DFT results

crystal  system  theory  remark  surface excess energy per unit area relative to the parent crystal and gaseous H₂O at 0 K, averaged over both sides [J/m2]  energy measured from the monoclinic (P21/c) bulk and a reservoir of free H₂O at 0 K [meV per cation]
freestanding (111)-oriented HfO₂ thin film 8 cation layers thick, cut from the ferroelectric orthorhombic Pca2_1 phase  polar c axis, coverage of 4 H₂O per 45 Å² on each face  r2SCAN on r2SCAN+rVV10 geometries  not checked against measurements; includes the effect of the field from its faces' net charge  -0.087  46.5